Computed values

defect complex V_O + 2 F near the heterointerface of an amorphous HfO2 film on amorphous InGaZn4O7, 0.6 Å into the a-InGaZn4O7 from interface 1 / HSE06 (remark: one site in one model; a nearby site is lower; a lower state of another sort isn't counted; includes a wider rearrangement of the stack; a lower structure may be missing; not checked against measurements) / F binding energy, positive when bound, referenced to 2 separate F_i 6.1 Å into a-InGaZn4O7, E_F at the VBM of a-InGaZn4O7: 2.26 eV / energy gained by binding 2 separate interstitial F atoms from 6.1 Å into a-InGaZn4O7 (positive if bound), E_F at the middle of the a-InGaZn4O7 band gap: 2.26 eV / dissociation energy into 2 separate interstitial F atoms 6.1 Å into amorphous InGaZn4O7 (positive if bound), Fermi level at the conduction band minimum of amorphous InGaZn4O7: 2.26 eV